Simulation summary

an MFM capacitor at V = 0 (film: Pca21 ZrO$_{2}$ (001), both electrodes: Cr (110)) (8 cation planes thick, bcc Cr strained to fit the film, abrupt single-domain model, polarization counted from cubic fluorite, at the interface that the polarization points away from) was studied in r²SCAN+rVV10 (remark: not checked against measurements), where its areal number density of film O to electrode Cr contacts equals 23.8 per nm², its d$_{min}$(O_film–Cr_electrode) equals 1.89 Å, its ⟨d⟩ of O(film)–Cr(electrode) contacts equals 2.02 Å, its areal number density of film Zr to electrode Cr contacts equals 32.5 per nm², its d$_{min}$(Zr_film–Cr_electrode) equals 2.85 Å and its ⟨d⟩ of Zr(film)–Cr(electrode) contacts equals 3.24 Å.